Experimentally, unstrained AgGaTe2 (chalcopyrite, I-42d) has a band gap of 1.32 eV (298 K, direct). When AgGaTe2 in I-42d (+2.4% shear strain between [100] and [001]) is calculated with HSE, the calculated band gap is 1.17 eV. We ran DD-r2SCANH on CuGaCl4 in I-4 and found that its calculated band gap is 5.60 eV. When ScGaAl2N4 (scandium gallium aluminum nitride) in Pmm2 ((001) in-plane biaxial strain of +4.5%) is calculated with HSE, the calculated band gap is 3.72 eV. We ran HSE on Rb2PdO2 (rubidium palladium oxide) in Immm and found that its calculated band gap is 2.99 eV.